Q: What does r²SCAN give for CrCs₂O₄ in C2/m?
A: The ρ is 4.20 g/cm^3, the energy relative to competing phases is 27 meV per atom and the energy of cohesion is 4.46 eV per atom.
When CrCs2O4 (phase not stated) is measured, the density is 4.237 g/cm³ (orthorhombic).